Computed values

| Compound | Symmetry | Functional | Remark | Calculated E_g^dir [eV] |
|---|---|---|---|---|
| WMoSSe3 | P3m1 | GW (G₀W₀@LDA) | doubtful | 1.678 |